Calculated properties

According to rev-vdW-DF2, trigonal As$_2$PCl (P3m1, trigonal) has a formation energy of -0.1 eV/atom.